Calculated properties

## β-Si3N4(0001) with 6.0 NH2 and 6.0 NH per nm², reaction N-H* + Ta(NtBu)(NMe2)3 → N-Ta(NtBu)(NMe2)2* + HNMe2 (first ligand exchange), 1.50 nm² cell
r²SCAN+rVV10 results
final length of the Ta-N bond formed in the reaction: 2.01 angstrom